Computed values

Compound  Symmetry  Case  Functional  Remark  Result
CrIr  Pmma  (100)-oriented surface, t_film = 10.4 Å  DFT (PBEsol)  -  mean nearest-neighbor separation 2.475 angstrom; z_max − z_min of the slab's atomic positions 8.267 angstrom; closest atom–atom distance 2.421 angstrom
TiCoPtAl  I-4m2  -  DFT (r2SCAN)  -  bulk elastic modulus 205 GPa
Ti10CuSb5  C2  neutral oxygen in an interstitial position, periodic cell with 32 atoms  r2SCAN+D3(BJ)-ATM  -  density of electronic states g(E) within roughly 0.4 eV on either side of the Fermi level 0.774 states/eV per atom
SnSSe  R3m  tellurium atom occupying a selenium lattice site (site 2 of 2), 1-in-8 replacement  DFT (LDA)  -  calculated E_gap (HOMO-LUMO) 0.078 eV
SrSnS2  P21/m  (010)-oriented surface, t_film = 4.1 Å  DFT (PBEsol)  -  electron affinity (EA) 2.61 eV
ZnPb3S4  Pm-3m  -  hybrid DFT (HSE06)  doubtful: it includes the strain energy of another functional's geometry  E_mix (ref. PbS and ZnS, both Fm-3m) 149.8 meV per atom
TaW3  Immm  (100)-oriented surface, t_film = 9.5 Å  hybrid DFT (HSE06)  -  calculated Eg 0.00 eV
Fe6Co5Ni  P-3m1  (10-10)-oriented surface, t_film = 3.4 Å  DFT (PBEsol)  doubtful: the result may have an error that comes from the set-up or the analysis  largest atomic spin magnetic moment 2.894 Bohr magnetons